Calculated properties

| Compound | Space group | Case | Method | Remark | ΔEf [eV atom⁻¹] |
|---|---|---|---|---|---|
| Cd3N | #187 | - | PBEsol | - | 0.50 |
| Ba2SnSb2 | #71 | - | MACE-MPA-0 (machine-learned potential) | - | -0.80 |
| Rb2LaReN4 | #82 | - | PET-OMat-S (machine-learned potential) | doubtful: it relaxed to a cell whose proportions differ from the given one's by over 8% | -0.65 |
| Ag2HgSiO4 | I-4 | - | r2SCAN | - | -1.24 |
| Mn2FePt9 | P-3m1 | - | PET-OMat-S (machine-learned potential) | - | -0.32 |
| Au3Mg4 | I4/mmm | - | r2SCAN | - | -0.55 |
| ZnAuAg3 | #8 | Cm order with 56% unlike pairs | N12 | doubtful: it includes the strain energy of another functional's geometry | -0.06 |
| Hf5Ga2Si3 | R-3m | - | MACE-MPA-0 (machine-learned potential) | - | -0.42 |
| ordered Sr0.5Ca0.5Pt3Al2 | #191 | - | PBEsol | - | -1.02 |
| Co6Cu2FeNi | #38 | - | PET-OMat-S (machine-learned potential) | - | 0.04 |
| Y2O | #141 | - | r2SCAN | - | -2.10 |
| Hf5Ni3 | #123 | - | r2SCAN | - | -0.33 |